First-principles data

crystal & space group & theory & result \\
\hline
Cd$_2$Al$_4$Cr$_3$Te$_{12}$ & C2/m & r²SCAN+rVV10 & layer exfoliation energy 15.0 meV/Å² \\
Co$_8$AlTi$_3$TcSi$_{16}$O$_{51}$ & P1 & r²SCAN+U+rVV10 & layer exfoliation energy 5.2 meV/Å² \\
CuCrP$_2$S$_6$ (CCPS) & P2$_1$/c & r²SCAN+rVV10 & layer exfoliation energy 18.4 meV/Å² \\
Zr$_6$Te$_5$ & Amm2 & r²SCAN+rVV10 & layer exfoliation energy 29.2 meV/Å²; exfoliation energy without dispersion correction 7.3 meV/Å² \\
Nb$_4$Te$_3$Br$_5$ & P1 & r²SCAN+D4 & layer exfoliation energy 12.7 meV/Å² \\
AlTa$_9$Se$_{19}$ & Cm & r²SCAN+D4 & layer exfoliation energy 6.0 meV/Å² \\
TeSO5 & P-1 & r²SCAN+D4 & layer exfoliation energy 33.9 meV/Å² \\
Ge2P2Se6 & P21/c & r²SCAN+D4 & layer exfoliation energy 19.3 meV/Å²; exfoliation energy without dispersion correction 8.1 meV/Å² \\
Pb$_2$Mn$_3$O$_8$ & R$\bar{3}$m & r²SCAN+U+rVV10 & layer exfoliation energy 22.7 meV/Å²; exfoliation energy without dispersion correction 5.8 meV/Å² \\
KCrP & P4/nmm & r²SCAN+rVV10 & layer exfoliation energy 21.2 meV/Å²; exfoliation energy without dispersion correction 16.9 meV/Å² \\
TaS$_2$ (tantalum disulfide) & P6$_3$mc & optB86b-vdW & layer exfoliation energy 26.8 meV/Å² \\
TaSeI & C2/m & vdW-DF-cx & layer exfoliation energy 21.7 meV/Å² \\